DFT results

| compound | space group | system | theory | surface energy σ [J/m2] |
|---|---|---|---|---|
| Ni3InSn2 | P6/mmm, No. 191 | (30-31) face, NSP calculation | r²SCAN | 1.3 |
| Hf2Ni2Si3 | Cmcm, No. 63 | (010) face, NSP calculation | r²SCAN | 1.4 |
| Ca2PtAg | P2_1/m, No. 11 | (100) face | r²SCAN | 0.6 |
| Ta3Al2C | P4_132, No. 213 | (111) face | r²SCAN | 2.6 |
| BaNb7O9 | P4/mmm | (001) surface | r²SCAN | 1.1 |
| PrBi2O4Br | P4/mmm | (001) surface | r2SCAN+rVV10 | 0.5 |
| Mn3Pt | P6_3/mmc, No. 194 | (0001) face | r²SCAN | 1.6 |
| TiCo4Al3 | R-3m, No. 166 | (01-18) face | r²SCAN | 2.3 |
| AlSb3O6 | Cmc21 | (010) surface | r²SCAN | 0.1 |
| cubic double perovskite Sr2CrTaO6 | - | (211) face | r2SCAN+U | 1.8 |
| Nd2Co2In | Cmmm, No. 65 | (041) face | r²SCAN | 1.1 |
| K3PS4 | Pnma | (111) surface | r²SCAN | 0.3 |